Calculations on an isolated slab of 10 cation layers cleaved from bulk rutile TiO$_2$ (P42/mnm) along the (001) plane (2 by 2 cell, top and bottom faces each with 3 × (peroxidic O added) per 84 Å² cell) with r2SCAN+rVV10 (remark: not checked against measurements) yield a surface stress component parallel to the 9.17 Å lattice vector (positive = tensile) of -0.15 N/m, a surface stress component perpendicular to the 9.17 Å axis (positive in tension) of 0.27 N/m and an absolute value of the shear surface stress τ$_{xy}$ with x parallel to the 9.17 Å lattice vector of 0.06 N/m.